{"compound": "CuAcO2", "space_group": "Pnma, #62", "method": "r2SCAN+rVV10", "density [g/cm^3]": 7.48, "atomization energy per atom [eV per atom]": 5.89}
{"compound": "PdCuPb", "space_group": "P63/mmc, #194", "method": "r2SCAN+rVV10", "density [g/cm^3]": 12.32, "E_hull (compound itself excluded from the hull) [meV/atom]": 200, "atomization energy per atom [eV per atom]": 3.89, "Fermi-level density of states [per eV per atom]": 0.39}
{"compound": "ScOs4Al8", "space_group": "I4/mmm", "method": "r2SCAN", "density [g/cm^3]": 8.92, "E_hull (compound itself excluded from the hull) [meV/atom]": 57, "atomization energy per atom [eV per atom]": 5.60, "Fermi-level density of states [per eV per atom]": 0.17}
{"compound": "CsLiH2", "space_group": "Pmna, #53", "method": "r2SCAN", "density [g/cm^3]": 1.87, "atomization energy per atom [eV per atom]": 2.04}
{"compound": "BaCaSiS4", "space_group": "Pnma, #62", "method": "r2SCAN", "density [g/cm^3]": 2.93, "E_hull (compound itself excluded from the hull) [meV/atom]": 23, "atomization energy per atom [eV per atom]": 4.76}
{"compound": "PdPtZn2", "space_group": "P4/mmm", "method": "PBEsol", "density [g/cm^3]": 12.98, "Fermi-level density of states [per eV per atom]": 0.22}
{"compound": "NaIrS2", "space_group": "R-3m, #166", "method": "r2SCAN+rVV10", "density [g/cm^3]": 6.63, "E_hull (compound itself excluded from the hull) [meV/atom]": 14, "atomization energy per atom [eV per atom]": 4.56}
{"compound": "Y2PBr2", "space_group": "P-3m1, #164", "method": "vdW-DF3-opt2", "density [g/cm^3]": 4.59, "E_hull (compound itself excluded from the hull) [meV/atom]": -74, "Fermi-level density of states [per eV per atom]": 0.26}
{"compound": "SrZrPt2", "space_group": "Pmmn", "system": "no spin", "method": "r2SCAN+rVV10", "density [g/cm^3]": 10.55, "atomization energy per atom [eV per atom]": 5.95, "Fermi-level density of states [per eV per atom]": 0.606}
{"compound": "La2ON", "space_group": "P4/mmm", "method": "r2SCAN", "density [g/cm^3]": 7.18, "E_hull (compound itself excluded from the hull) [meV/atom]": -54, "atomization energy per atom [eV per atom]": 6.22, "Fermi-level density of states [per eV per atom]": 0.29}
{"compound": "NiAl12", "space_group": "I4/mmm, #139", "method": "r2SCAN", "density [g/cm^3]": 3.20, "atomization energy per atom [eV per atom]": 3.77, "Fermi-level density of states [per eV per atom]": 0.351}
{"compound": "Y5IrPt2As2", "space_group": "Cmcm, #63", "method": "r2SCAN+rVV10", "density [g/cm^3]": 8.55, "E_hull (compound itself excluded from the hull) [meV/atom]": 51, "atomization energy per atom [eV per atom]": 6.15, "Fermi-level density of states [per eV per atom]": 0.39}
{"compound": "Cu3Ga", "space_group": "P63/mmc", "method": "r2SCAN", "density [g/cm^3]": 8.94, "E_hull (compound itself excluded from the hull) [meV/atom]": -5, "atomization energy per atom [eV per atom]": 3.73, "Fermi-level density of states [per eV per atom]": 0.30}
{"compound": "Pt2Be", "space_group": "I4/mcm, #140", "method": "PBE", "density [g/cm^3]": 17.07, "atomization energy per atom [eV per atom]": 5.41, "Fermi-level density of states [per eV per atom]": 0.50}
{"compound": "LaPd", "space_group": "Pnma, #62", "method": "r2SCAN", "density [g/cm^3]": 7.98, "E_hull (compound itself excluded from the hull) [meV/atom]": -55, "atomization energy per atom [eV per atom]": 4.86, "Fermi-level density of states [per eV per atom]": 0.64}
{"compound": "CeZr2Mo6", "space_group": "P-3m1, #164", "method": "PBE", "density [g/cm^3]": 8.78, "E_hull (compound itself excluded from the hull) [meV/atom]": 81, "atomization energy per atom [eV per atom]": 6.08, "Fermi-level density of states [per eV per atom]": 0.94}
{"compound": "Nb3B2", "space_group": "P4/mbm, #127", "experiment": "density = 7.95 g/cm³ (tetragonal, theoretical density from lattice)", "method": "PBE", "density [g/cm^3]": 7.82, "E_hull (compound itself excluded from the hull) [meV/atom]": -20, "atomization energy per atom [eV per atom]": 7.35, "Fermi-level density of states [per eV per atom]": 0.29}
{"compound": "RhPd2AuBe2", "space_group": "P4/mmm, #123", "method": "PBEsol", "density [g/cm^3]": 11.88, "Fermi-level density of states [per eV per atom]": 0.46}
{"compound": "LiMgH3", "space_group": "R3c", "method": "r2SCAN", "density [g/cm^3]": 1.22, "E_hull (compound itself excluded from the hull) [meV/atom]": 9, "atomization energy per atom [eV per atom]": 2.40}
{"compound": "PbZrSi2O8", "space_group": "I-4, #82", "method": "r2SCAN+rVV10", "density [g/cm^3]": 6.57, "E_hull (compound itself excluded from the hull) [meV/atom]": 77, "atomization energy per atom [eV per atom]": 6.14}
{"compound": "TlBO3", "space_group": "Pnma, #62", "method": "r2SCAN+rVV10", "density [g/cm^3]": 8.15, "E_hull (compound itself excluded from the hull) [meV/atom]": 158, "atomization energy per atom [eV per atom]": 5.04}
{"compound": "PbMoO4", "space_group": "P213, #198", "experiment": "PbMoO4 (wulfenite (scheelite type), I41/a): density = 6.816 g/cm³ (298 K, X-ray density, X-ray diffraction)", "method": "r2SCAN", "density [g/cm^3]": 6.14, "E_hull (compound itself excluded from the hull) [meV/atom]": 30, "atomization energy per atom [eV per atom]": 5.23}
{"compound": "Th3GeS2", "space_group": "I4/mmm", "method": "PBE", "density [g/cm^3]": 9.21, "E_hull (compound itself excluded from the hull) [meV/atom]": 23, "atomization energy per atom [eV per atom]": 6.27, "Fermi-level density of states [per eV per atom]": 0.66}
{"compound": "ReOsAl3Si", "space_group": "Amm2, #38", "method": "r2SCAN", "density [g/cm^3]": 9.89, "E_hull (compound itself excluded from the hull) [meV/atom]": 39, "atomization energy per atom [eV per atom]": 5.69}